Calculations on Bi₂Ga₃CuSe₂ in P4̄m2, No. 115 with GGA-PBEsol yield a volume of 26 A^3/atom. Calculations on Zn₄CuIr₂ in Cmmm, No. 65 with SevenNet-l3i5 (machine-learned potential) yield a min. optical phonon freq. at Γ (imag. as negative) of 62.28 cm-1. With PET-MAD-S 1.6 (machine-learned potential), we obtain for Mg3ZnO4 in P4/mmm (-3% uniaxial strain along [100]) a strain energy Es of 8.507 meV per atom and a longitudinal stress in uniaxial tension (+) or compression (−) of -9.966 GPa. With HSE, we obtain for B2 RhMn (biaxially strained by +2.4% in the (110) plane, cell otherwise fixed) a calculated VBM–CBM gap of 0.0 eV. Calculations on CuPt₂Ti in I4/mmm, No. 139 with HSE yield a min. optical phonon freq. at Γ (imag. as negative) of 114.5 cm-1. Calculations on InCu₂Ag₃ in P6̄m2, No. 187 with r2SCAN+SOC yield a ΔEf of 0.1 eV per atom. With HSE, we obtain for NaKInGaF6 in F-43m (remark: without LO-TO splitting) an ω_max(Γ) of 531 cm-1. Calculations on FeIr4 in R-3m with SevenNet-l3i5 (machine-learned potential) (remark: without LO-TO splitting) yield an ω_max(Γ) of 353 cm-1.